DFT results

At the WC level, Cs2RhI5 (P4/mmm, tetragonal) (remark: doubtful) shows a DOS near EF (about ±0.2 eV) of 1.266 states/eV per atom.

According to GGA-PBEsol, CeAl (Cmcm, orthorhombic) (remark: doubtful) has a DOS near EF (about ±0.2 eV) of 2.390 states/eV per atom.

According to HSEsol, NbP2 (P6/mmm, hexagonal) has a DOS near EF (about ±0.2 eV) of 0.515 states/eV per atom and a mean Fermi velocity ⟨vF⟩ of 8.151 10⁵ m/s.

According to HSE, Ti3Ag2Al (P4/mmm, tetragonal) has a DOS near EF (about ±0.2 eV) of 0.860 states/eV per atom, a C11 of 122.6 GPa, a C12 of 137.0 GPa, a C13 of 92.45 GPa, a C33 of 171.2 GPa and a C44 of 81.67 GPa.

At the GGA-PBEsol level, Co2Pd3Ni3 (Pmmm, orthorhombic) shows a DOS near EF (about ±0.2 eV) of 1.490 states/eV per atom, a DOS spin polarization near EF of -78.17 %, an arithmetic mean of the Voigt and Reuss shear moduli of 93.95 GPa, a Hill Young's modulus EH of 246.0 GPa, a maximum atom-resolved spin moment of 1.902 μ_B and a Hill-averaged Poisson ratio of 0.309.

At the HSE level, Sn5C4O (Immm, orthorhombic) shows a DOS near EF (about ±0.2 eV) of 0.120 states/eV per atom.

At the r²SCAN level, SrPd2SnP (I4mm, tetragonal) (+2.4% (001) biaxial strain, out-of-plane dimension fixed) shows a DOS near EF (about ±0.2 eV) of 0.426 states/eV per atom, an E(ε) − E(0) of 13.21 meV atom⁻¹ and a mean in-plane stress σ∥ (positive = tensile) of 4.099 GPa.

According to HSE, TaNb2Cr2N5 (Imm2) (at 5 GPa) has a DOS near EF (about ±0.2 eV) of 0.285 states/eV per atom, a DOS spin polarization near EF of -12.82 % and a maximum atom-resolved spin moment of 2.542 μ_B.

According to N12, Sc3Te2S2 (C2/m, monoclinic) has a DOS near EF (about ±0.2 eV) of 0.476 states/eV per atom.

According to optB88-vdW, Nb5Mn (P4/mmm, tetragonal) (-1% strain applied along the [100] axis) has a DOS near EF (about ±0.2 eV) of 0.950 states/eV per atom.

At the GGA-PBEsol level, NiCo4Ge2 (R-3m) (+1.5% biaxial strain in the (0001) plane, other dimensions held) shows a DOS near EF (about ±0.2 eV) of 1.046 states/eV per atom, a DOS spin polarization near EF of -34.01 %, a maximum atom-resolved spin moment of 0.629 μ_B, an E(ε) − E(0) of 7.899 meV atom⁻¹ and a mean in-plane stress σ∥ (positive = tensile) of 6.958 GPa.

At the r²SCAN level, Hf2Ru2SiGe3 (Amm2) (on the lattice of Hf2Ni2SiGe3) shows a DOS near EF (about ±0.2 eV) of 0.481 states/eV per atom.

According to LAK, Si2S3 (P-31m, trigonal) has a DOS near EF (about ±0.2 eV) of 0.306 states/eV per atom.

At the HSE level, cubic SnP shows a DOS near EF (about ±0.2 eV) of 0.312 states/eV per atom and a mean Fermi velocity ⟨vF⟩ of 14.23 10⁵ m/s.

According to r²SCAN, W4Ir3RhCo2 (C2) (on the lattice of Ru4Ir3RhCo2) has a DOS near EF (about ±0.2 eV) of 0.721 states/eV per atom.

According to DFT-LDA, Ta6HfRu (I4/mmm, tetragonal) has a DOS near EF (about ±0.2 eV) of 0.976 states/eV per atom.

According to DFT-LDA, MoGa6 (Fm-3m, cubic) has a DOS near EF (about ±0.2 eV) of 0.826 states/eV per atom.

According to AM05, Ti7FeN2 (Fm-3m) (remark: not the ground state) has a DOS near EF (about ±0.2 eV) of 0.887 states/eV per atom, a DOS spin polarization near EF of 19.25 % and a maximum atom-resolved spin moment of 2.207 μ_B.

According to r²SCAN, Fe3Al2Ge (P-3m1, trigonal) (constrained to the Fe3Al2Si lattice) has a DOS near EF (about ±0.2 eV) of 0.766 states/eV per atom.

At the OFR2 level, CrPd2Ag (P4/mmm, tetragonal) (under 4 GPa pressure) shows a DOS near EF (about ±0.2 eV) of 0.686 states/eV per atom, a mean Fermi velocity ⟨vF⟩ of 3.709 10⁵ m/s, a DOS spin polarization near EF of 64.91 % and a maximum atom-resolved spin moment of 3.376 μ_B.

According to r²SCAN, Co2Fe5Pd3 (P2/m, monoclinic) has a DOS near EF (about ±0.2 eV) of 0.556 states/eV per atom, a DOS spin polarization near EF of -57.90 % and a maximum atom-resolved spin moment of 3.218 μ_B.

According to r²SCAN, LaNiO3 (Imma, orthorhombic) (biaxial ε∥ = -4.5%, (001) plane) has a DOS near EF (about ±0.2 eV) of 0.239 states/eV per atom and a mean in-plane stress σ∥ (positive = tensile) of -16.77 GPa.

At the r²SCAN level, Ti5V2 (I4/mmm, tetragonal) shows a DOS near EF (about ±0.2 eV) of 1.589 states/eV per atom.

According to r2SCAN+rVV10, CoNi4Cu3 (Cmmm, orthorhombic) (constrained to the CoNi4Ag3 lattice) has a DOS near EF (about ±0.2 eV) of 0.920 states/eV per atom, a DOS spin polarization near EF of -67.34 % and a maximum atom-resolved spin moment of 2.236 μ_B.

According to r²SCAN, Zr2PtSi2 (Immm, orthorhombic) has a DOS near EF (about ±0.2 eV) of 0.509 states/eV per atom, an arithmetic mean of the Voigt and Reuss shear moduli of 103.6 GPa, a Hill Young's modulus EH of 259.6 GPa, a Hill-averaged Poisson ratio of 0.253, a longitudinal wave speed cL in a polycrystal of 6.068 km/s and a shear sound speed (polycrystalline) of 3.489 km/s.

At the GGA-PBEsol level, U2PdC2 (I4/mmm, tetragonal) shows a DOS near EF (about ±0.2 eV) of 1.888 states/eV per atom, a DOS spin polarization near EF of 66.99 %, an arithmetic mean of the Voigt and Reuss shear moduli of 44.57 GPa, a Hill Young's modulus EH of 123.0 GPa, a C11 of 205.5 GPa and a C12 of 168.2 GPa.

At the HISS level, ScBi2Se4 (R-3m) shows a DOS near EF (about ±0.2 eV) of 0.372 states/eV per atom.

At the SCAN level, NbAlMo6 (P4/mmm, tetragonal) (biaxial ε∥ = +4.5%, (001) plane) shows a DOS near EF (about ±0.2 eV) of 1.042 states/eV per atom.

According to DFT-LDA, AlNi (C2/m, monoclinic) has a DOS near EF (about ±0.2 eV) of 0.400 states/eV per atom.

According to GGA-PBEsol, KLaAs (Imm2, orthorhombic) (under 2 GPa pressure) has a DOS near EF (about ±0.2 eV) of 0.617 states/eV per atom.

According to rSCAN, TaCo (Pnma, orthorhombic) has a DOS near EF (about ±0.2 eV) of 0.576 states/eV per atom.

At the HISS+SOC level, TiTa (Pmmn, orthorhombic) shows a DOS near EF (about ±0.2 eV) of 0.754 states/eV per atom.